Computed values

| formula | functional | remark | gate dielectric density [g/cc] | gate dielectric optical permittivity ε<sub>opt</sub> |
|---|---|---|---|---|
| amorphous Pr0.7La0.3O0.91N0.39 on GaN | r2SCAN meta-GGA | a learned potential made the glass | 5.970 | 5.085 |
| 1L MoS<sub>2</sub>/a-La<sub>0.5</sub>Ti<sub>0.5</sub>O<sub>1.07</sub>N<sub>0.46</sub> interface | r2SCAN meta-GGA | a learned potential made the glass; this method failed its lab check | 5.058 | 5.132 |
| amorphous Hf1O1.22N0.52 on monolayer WSe2 | r2SCAN meta-GGA | a learned potential made the glass; this method failed its lab check | 9.632 | 5.165 |
| Ge/a-Zn<sub>0.9</sub>Hf<sub>0.1</sub>O<sub>0.8</sub>N<sub>0.2</sub> interface | r2SCAN meta-GGA | a learned potential made the glass; this method failed its lab check | 5.757 | 4.603 |
| InGaAs<sub>2</sub>/a-Ga<sub>0.6</sub>Y<sub>0.4</sub>O<sub>0.91</sub>N<sub>0.39</sub> interface | r2SCAN meta-GGA | a learned potential made the glass; this method failed its lab check | 5.077 | 4.200 |
| amorphous Nd0.8Ti0.2O1.6 on Si | r2SCAN meta-GGA | a learned potential made the glass; this method failed its lab check | 6.282 | 4.264 |
| 4H-SiC/a-AlDyO<sub>3</sub> interface | r2SCAN meta-GGA | a learned potential made the glass | 5.962 | 3.272 |
| amorphous Hf0.7Ta0.3O2.15 on Si | r2SCAN meta-GGA | a learned potential made the glass; this method failed its lab check | 8.324 | 4.123 |
| GaAs/a-Hf<sub>0.7</sub>Al<sub>0.3</sub>O<sub>1.85</sub> interface | r2SCAN meta-GGA | a learned potential made the glass; this method failed its lab check | 7.587 | 3.760 |
| amorphous La0.6Zr0.4O1.7 on Si | r2SCAN meta-GGA | a learned potential made the glass; this method failed its lab check | 5.717 | 4.247 |
| GaN/a-CaHfO<sub>3</sub> interface | r2SCAN meta-GGA | a learned potential made the glass | 5.965 | 3.475 |
| GaN/a-Si<sub>0.9</sub>Ti<sub>0.1</sub>O<sub>1.71</sub>N<sub>0.19</sub> interface | r2SCAN meta-GGA | a learned potential made the glass | 2.327 | 2.421 |